Computed values

Calculations on Eu₃PaO₆ [R3̄] with DFT-r2SCAN yield a DOS at E_F with SOC of 1.23 per eV per atom. With DFT-r2SCAN, we obtain for Nb₆FePd [I4/mmm] an E_f of 0.0 eV atom⁻¹. Calculations on Fr₄CdBi₂ [R3̄m] with r2SCAN+rVV10 shifted to the HSE06 gap yield a real part of the refractive index at 589 nm with the electric field perpendicular to c of 2.94 and a refractive index along the c axis at 589 nm of 4.64. Calculations on Ac(OH)₂Br [P2₁/m] with DFT-r2SCAN yield an effective mass of electrons of 0.34 mₑ. Calculations on Sr6BiAs2I3 [C2/m] with r2SCAN+rVV10 yield an unsigned quadrupole coupling constant (QCC) of As of 28.3 MHz and a highest-frequency As NQR line of 14.2 MHz. With r2SCAN+rVV10, we obtain for C₂₀H₁₀O₄ [P1̄] an energy above hull (E_hull) of 311 meV per atom, a cohesive energy E_c of 5.64 eV atom⁻¹ and a theoretical density of 1.54 g cm⁻³. Calculations on Ba3Mg4Sn4 [Immm] with DFT-r2SCAN yield a colour parameter L* of 80, a color coordinate a* of -2, a colour coordinate b* of -3 and a CIELAB chroma C* of 4. Calculations on Ti5AlSb3 [P63/mcm] with DFT-r2SCAN yield a colour parameter L* of 75, a color coordinate a* of 0.00, a colour coordinate b* of 6 and a CIELAB chroma C* of 6. Calculations on Cr₂Am(P₂O₇)₂ [P1̄] with r2SCAN+U yield a highest spin moment in any atom-centred sphere of 6.44 μ_B. Calculations on NiHfCl₆ [P3̄1c] with r2SCAN+U+rVV10 shifted to the HSE06 gap yield a static refractive index n(0) of 1.89, an electronic contribution to the dielectric constant of 3.59, an index of refraction at 589 nm of 1.94, a long-wavelength Δn of 0.044, a birefringence at a wavelength of 589 nm of 0.050 and a constringence of 30. Calculations on Hf₂TaBi [P4/mmm] with DFT-r2SCAN yield an average QTAIM charge of Hf of 0.86 e, an average QTAIM charge of Ta of -0.56 e and an average QTAIM charge of Bi of -1.15 e. With DFT-HSE06, we obtain for x-Ca2SiO4 [P21/c] a theoretical bandgap energy of 6.1 eV. Calculations on Pd₂PtCu₃ [Cmmm] with DFT-r2SCAN yield an unscreened Drude plasma energy of 6.17 eV, a minimum unscreened ħω_p over polarizations of 5.88 eV, a negative of the ratio of the real to the imaginary part of the permittivity at 633 nm of 0.58, a solar absorptivity of the opaque material of 32 %, a visible transmittance T_vis at a film thickness of 10 nm of 28 % and a hyperbolic window width of 0.00 eV. With r2SCAN+rVV10, we obtain for RbAuPuTe₃ [Cmcm] a V_zz at the Rb nucleus of 0.83 ×10²¹ V/m², a rubidium electric field gradient (EFG) asymmetry parameter of 0.55, an unsigned quadrupole coupling constant (QCC) of Rb of 2.68 MHz and a highest-frequency Rb NQR line of 1.40 MHz. Calculations on Zr2TaRu5B2 [P4/mbm] with DFT-r2SCAN yield a colour parameter L* of 79, a color coordinate a* of -1, a colour coordinate b* of -1 and a CIELAB chroma C* of 2. Calculations on Ba₂Ni₅Si₄ [C2/m] with DFT-r2SCAN yield a plasma energy ħω_p of 3.01 eV, an rms Fermi velocity ⟨v_F²⟩^(1/2) of 3.77 ×10⁵ m/s, a ρ_0λ product of 22.3 ×10⁻¹⁶ Ω m², a lowest free-carrier plasma energy of 1.89 eV, a largest intraband plasma frequency of 4.31 eV and a ρ_0λ along the best axis of 12.3 ×10⁻¹⁶ Ω m². Calculations on ZrGeAs [P4/nmm] with DFT-r2SCAN yield an E_f of -0.8 eV atom⁻¹. With DFT-r2SCAN, we obtain for Ni₂PtCu₅ [I4/mmm] a paramagnetic Curie–Weiss temperature of 58 K. With DFT-r2SCAN, we obtain for ZrTiSbAs [P6̄m2] a ρλ product along the least favorable axis of 53.1 ×10⁻¹⁶ Ω m². Calculations on Ca₃Cu₆Ga₅ [Immm] with DFT-r2SCAN yield an interband imaginary permittivity ε″ at 3 eV of 9.6 and an interband imaginary permittivity ε″ at 5 eV of 5.6. Calculations on SrCdAsF [P4/nmm] with r2SCAN shifted to the HSE06 gap yield a real part of the refractive index at 589 nm with the electric field perpendicular to c of 3.31 and a refractive index along the c axis at 589 nm of 2.96. Calculations on Ag₂AsS₃ [Imm2] with DFT-r2SCAN yield an average QTAIM charge of Ag of 0.45 e, an average QTAIM charge of As of 0.95 e and an average QTAIM charge of S of -0.62 e. Calculations on La4AsP2 [Cmcm] with r2SCAN+rVV10 yield a plasma energy ħω_p of 2.20 eV, an rms Fermi velocity ⟨v_F²⟩^(1/2) of 3.33 ×10⁵ m/s, a ρ_0λ product of 35.9 ×10⁻¹⁶ Ω m², a lowest free-carrier plasma energy of 0.83 eV, a largest intraband plasma frequency of 2.74 eV and a ρ_0λ along the best axis of 24.0 ×10⁻¹⁶ Ω m². Calculations on ScWRu₂ [P4/mmm] with DFT-r2SCAN yield a Re ε_r at 633 nm wavelength of 12 and an imaginary relative permittivity (2nk) at 633 nm of 38.